formula & space group & case & theory & result \\
\hline
orthorhombic lithium cyanide (LiCN) & #62 & +1.2% shear, axes [001] and [010] & DFT-PBEsol & calculated smallest direct gap 5.502 eV \\
C4H20Cl6Ir2O6 & P-1 & +1.5% uniaxial strain along [100] & HSE12 & calculated smallest direct gap 4.307 eV \\
rhombohedral F$_{3}$LiMoNa$_{2}$O$_{3}$ & #146 & - & DFT-HSE06 & calculated smallest direct gap 5.791 eV \\
tetragonal FeLiS$_{2}$ & #122 & - & DFT-HSE06 & calculated smallest direct gap 2.672 eV; largest spin moment on one atom 3.778 μB \\